DFT results

Within r²SCAN+rVV10 with HSE06 band edges, a Na-on-Rb antisite in tetragonal RbNaS (P4/nmm, #129) (in the growth that favours it most) is found to have a defect formation energy E^f for a mid-gap Fermi level of 0.47 eV. Interstitial H in triclinic WO3 (P-1) was studied in r²SCAN with HSE06 band edges, where its donor level (+/0) above E<sub>v</sub> equals 2.96 eV and its donor level (+/0) below E<sub>c</sub> equals 0.01 eV.